orthorhombic potassium titanium fluoride K2TiF5 (space group Immm) by r²SCAN => lattice parameter a 4.065 Å, b-axis lattice constant 5.885 Å, c lattice constant 11.30 Å, density ρ 2.715 g/cm^3, mean nearest-neighbour distance 2.135 Å, minimum nearest-neighbour distance 1.955 Å
tetragonal yttrium iron chromium silicide YFeCrSi2 (space group I-4m2) by PBEsol => lattice parameter a 3.864 Å, c lattice constant 10.17 Å, density ρ 5.530 g/cm^3, mean nearest-neighbour distance 2.468 Å, minimum nearest-neighbour distance 2.335 Å